According to HSE06 on r²SCAN geometries, a Zn atom (bonded to 4 O; to 5 O without the defect; 3.47 Å from the defect) at an O vacancy (charge +2; the missing O was bonded to 2 Ga and 2 Zn; nearest metals Zn at 1.8 Å, Zn at 2.5 Å, Ga at 2.5 Å, Ga at 2.6 Å and Zn at 3.5 Å) in InGaZnO$_{4}$ (amorphous, low density, 5.24 g/cm³) (remark: such values missed their lab check; a learned potential made the glass; includes a lasting rearrangement of the glass) has a C_Q(⁶⁷Zn) of 11.0 MHz.
At the HSE06 on r²SCAN geometries level, a Zn atom (bonded to 4 O at 1.94 to 2.07 Å) in amorphous In-Zn oxide (In:Zn = 1:2) (defect-free, quenched sample 2) (remark: such values missed their lab check; a learned potential made the glass) shows a C_Q(⁶⁷Zn) of -19.9 MHz.
At the r²SCAN level, a Zn atom (bonded to 4 O; 2.68 Å from the defect) at interstitial H (charge +1; as a hydroxyl; nearest metals Zn at 2.3 Å, In at 2.5 Å, Zn at 2.7 Å, Zn at 2.7 Å and Zn at 2.8 Å) in amorphous In-Zn-O with In:Zn = 1:3 (remark: such values missed their lab check; a learned potential made the glass; includes a lasting rearrangement of the glass) shows a C_Q(⁶⁷Zn) of 45.6 MHz and a η$_{Q}$ of 0.21.
At the HSE06 on r²SCAN geometries level, a Zn atom (bonded to 5 O; 2.44 Å from the defect) at an O vacancy holding one H (charge +1; as H on metal; the missing O was bonded to 2 In, 1 Ga and 1 Zn; nearest metals In at 2.1 Å, Ga at 2.1 Å, In at 2.2 Å, Zn at 2.4 Å and Zn at 3.4 Å) in amorphous In-Ga-Zn-O (In:Ga:Zn = 4:1:1) (remark: such values missed their lab check; a learned potential made the glass) shows a C_Q(⁶⁷Zn) of -38.3 MHz.